Simulation summary

| formula | space group | system | method | remark | energy of formation [eV] |
|---|---|---|---|---|---|
| Ag2NiSn | #129 | neutral Ag vacancy (13-fold site), 32-atom cell, from the pure elements | r²SCAN | - | 0.48 |
| Zr2Ti2CN3 | #160 | neutral Zr on the Ti site (next to 3 C and 3 N), 32-atom cell, from the pure elements | r²SCAN | - | 0.13 |
| Ba2ZrSnO6 | #225 | neutral Sn on the Zr site, 40-atom cell, from the pure elements | MACE-MPA-0+D3(BJ) (machine-learned potential) | - | 5.45 |
| ordered Mg0.375Zn0.625O | #8 | neutral Mg on the Zn site (site 2 of 4), 32-atom cell, from the pure elements | MACE-MPA-0+D3(BJ) (machine-learned potential) | - | -2.55 |
| Cu3In2GaSe6 | #115 | neutral In on the Cu site (site 2 of 2), 24-atom cell, from the pure elements | GGA-PBEsol | - | 1.50 |
| Al2NP | P3m1 | neutral P-on-Al antisite (4-fold site), 36-atom cell, from the pure elements | GGA-PBE | - | 2.48 |
| MnFe2Co6Si3 | #139 | neutral Fe on the Si site (site 1 of 2), 24-atom cell, from the pure elements | PET-OMat-S (machine-learned potential) | - | 1.40 |
| SnSi5 | #157 | neutral H in an interstitial position, 36-atom cell, Si-rich | PW91 | doubtful: it includes the strain energy of another functional's geometry | 1.13 |
| W | - | neutral H in an interstitial position, 32-atom cell, from the pure elements | GGA-PBE | - | 0.92 |
| Ge5Si2C5 | #6 | neutral Si vacancy (3-fold site), 24-atom cell, from the pure elements | GGA-PBEsol | doubtful | 0.82 |
| TiSnS4 | P2/m | neutral S-on-Sn antisite, 24-atom cell, from the pure elements | PBE+D3(BJ) | - | 1.99 |
| Zr3W2Si3 | #193 | neutral Si vacancy, 32-atom cell, from the pure elements | GGA-PBEsol | - | 3.20 |
| ordered MgS0.5Se0.5 | #160 | neutral H in an interstitial position, 32-atom cell, from the pure elements | r²SCAN | - | 2.12 |
| CdSnMoO6 | P312 | neutral H interstitial, 27-atom cell, from the pure elements | r²SCAN | doubtful: it includes the strain energy of another functional's geometry | -0.88 |
| ordered W0.5Mo0.5Si2 | #3 | neutral W vacancy (site 1 of 3), 36-atom cell, from the pure elements | PET-MAD-S 1.6 (machine-learned potential) | - | 2.16 |
| hexagonal GeSb2Te4 | R-3m | neutral Sb-on-Te antisite (next to 3 Ge and 3 Te), 28-atom cell, from the pure elements | LDA | doubtful: it includes the strain energy of another functional's geometry | 0.36 |